Q: What does r2SCAN+rVV10 give for the (100) surface of LiRh4In5 [P4/m]?
A: The vacuum work function is 3.8 eV.

Q: What does r2SCAN give for AuNb₂TaC₂S [P6̄m2]?
A: The net spin moment is 0.0 Bohr magnetons per atom.

Q: What does r2SCAN give for the TaSr₂LiO₅ (101) surface [Imma]?
A: The surface formation energy is 0.9 J m⁻².

Task: estimate the r2SCAN result for ScTa2N [I4/mmm].
Answer: V/N 15 Å^3/atom

Q: What does BEEF-vdW, on RPBE's structures give for the (100) surface of Hf5ZrS8 [Cm] (slab: large)?
A: The adsorption energy ΔE_H calculated with the BEEF-vdW functional is 0.05 eV.

Q: What does r2SCAN give for majindeite (Mo₃Mg₂O₈)?
A: The compression modulus is 180 GPa.

Task: estimate the r2SCAN result for the V₂Ti₃Si₃ (101̄1) surface [P6₃/mcm].
Answer: vacuum work function 3.7 eV

Task: estimate the r2SCAN+rVV10 result for MgCaTeSe [P6₃mc].
Answer: ρ_calc 4.35 g cm⁻³, ΔE vs. competing phases 56 meV per atom and crystal binding energy relative to isolated atoms 3.95 eV per atom

Task: estimate the r2SCANh result for OsTeS [P2₁3].
Answer: computed min. direct gap 1.24 eV, computed E_gap with SO coupling 0.73 eV, ρ_calc 10.56 g cm⁻³ and ΔE vs. competing phases 91 meV per atom

Q: What does HSE06 give for monoclinic silver telluride?
A: The computed band gap is 0.0 eV.
Experimentally, Ag2Te (P21/c) has a band gap of 0.1 eV (α, monoclinic).

Task: estimate the r2SCAN with independent particles and HSE06's gap, at long wavelengths result for Cd₅Mg₇O₁₂ [P3̄m1] (gap: HSE06, wavelength: 589, thickness: 500).
Answer: index of refraction n(λ → ∞) at the independent-particle level 1.99 and IPA birefringence Δn(0) in the static limit 0.052

Q: What does r2SCAN give for the Ca₃Ba₂Si₂N₆ (001) surface [P1̄]?
A: The surface formation energy is 0.7 J m⁻².

Task: estimate the r2SCAN result for Zr7W2Ge2C8 [P63/mmc].
Answer: V/N 13 Å^3/atom

Task: estimate the r2SCAN result for the TaLa₃SeS₆ (101̄0) surface [P6₃].
Answer: surface formation energy 0.4 J m⁻²

Task: estimate the r2SCAN+U result for Li4Co5Ge3O16 [P2].
Answer: E_form -1.7 eV per atom

Q: What does DD-RSH-CAM with spin-orbit coupling give for Sn₂MgCa₂Li₂Te₆ [R3m]?
A: The computed band gap is 1.0 eV.